DFT results

Calculations on MgHg2CdS4 [I-42m] (temperature: 300, mass of: Hg, mass: 112.4) with Boltzmann equation in r2SCAN, with Hg's mass set to 112.4 yield a Tr(κ_ph)/3 at T = 300 K from the phonon Boltzmann equation at the r2SCAN level, with one atomic species assigned a different mass of 1.26 W m-1 K-1, a phonon thermal conductivity κ_ph in the highest-κ direction at 300 K, from the Boltzmann equation with r2SCAN and a modified mass for one element of 1.39 W m-1 K-1, a r2SCAN BTE phonon thermal conductivity κ_ph in the direction of poorest heat conduction at 300 K, with one element assigned a different mass of 0.99 W m-1 K-1, a ratio of κ_ph along the most conductive direction to that along the least conductive at 300 K with one element assigned a different mass (Boltzmann transport, r²SCAN meta-GGA) of 1.41, an orientationally averaged lattice thermal conductivity κ_l at 300 K with monoisotopic elements and mass substitution on one species (Peierls–Boltzmann equation, r2SCAN) of 1.26 W m-1 K-1 and a mean phonon Γ/ω at 300 K (r2SCAN BTE, atomic mass of one species altered) of 3.64 %.
With r²SCAN, we obtain for Ge2O7Y2 [P21/c, #14] a formation energy of -2.83 eV/atom.
Calculations on AgInGeSe4 [I-4] with r2SCAN+rVV10 yield a K_0 of 37 GPa.
Calculations on N4Ta3Zr [Pm-3m, #221] with GGA-PBEsol yield a volume of 10.8 Å³/atom.
With HSE, we obtain for Cl4Cs2GeI2 [I4/mmm, #139] a computed smallest valence-to-conduction band separation at the same k-point of 1.79 eV.
With r²SCAN, we obtain for tetragonal InSe2Tl a formation energy of -0.68 eV/atom.
With r2SCAN0, we obtain for Mg7Al22O40 [Cm] an ε_s of 8.1. When Mg0.7Al2.2O4 (alloy, spinel, Fd-3m) is measured, the static permittivity is 7.7 (ceramic, at microwave frequency).
Calculations on SnSi2O6 [C2/c] with r2SCAN, of the electrons alone, at long wavelengths yield a double refraction of 0.012 and a refractive index (RI) of 1.704.
With r²SCAN, we obtain for N5ScTi4 [Immm, #71] a mass density of 5.19 g/cm³, a ΔE vs. competing phases of 13 meV per atom, a cohesion energy of 6.64 eV/atom and a DOS at E_F of 0.37 per eV per atom.
Calculations on tetragonal perovskite O3PbV with r2SCAN+U, Reuss's bound at 300 K yield a bulk modulus at 300 K (Reuss average, r2SCAN+U) of 43.6 GPa.
Calculations on AcHf2N3 [P-3m1, #164] with Meep, on r2SCAN yield a WGP extinction ratio at 365 nm of 10.3 dB and a wire-grid polarizer transmittance at 365 nm of 75 %.
With r²SCAN, we obtain for the (001) C3Ta2Zr2 surface [C2/m, #12] a work function Φ of 3.90 eV.
Calculations on Ca3YZn4 [P4/mmm, #123] with r²SCAN yield a volume of 23.9 Å³/atom.
With HSE, we obtain for Sr2ZnAsN [P21/m] a computed smallest valence-to-conduction band separation at the same k-point of 1.60 eV.
With r²SCAN, we obtain for Hf2Si2Ta [P4/mbm, #127] a magnetization M of 0.00 μ_B/atom.
Calculations on La4MgMo2O12 [P-1, #2] with r2SCAN+U yield a volume of 13.6 Å³/atom.